Computed values

crystal, space group, case, theory, "resistivity due to phonon scattering at 300 K, calculated with the r2SCAN functional and any correction for spin-orbit interaction [μΩ cm]", "electronic mean free path ℓ at T = 300 K from r²SCAN, with any spin–orbit coupling correction included [nm]"
Mg4RhPd, #97, spin-orbit: if heavy, "phonons alone in r²SCAN, at 300 K", 5.54, 23.6